| compound | space group | case | method | outward relaxation of surface Zr atoms relative to the slab center [Å] |
|---|---|---|---|---|
| Zr2Cu | I4/mmm | (001) surface, ending in Zr over Cu | r²SCAN | -0.10 |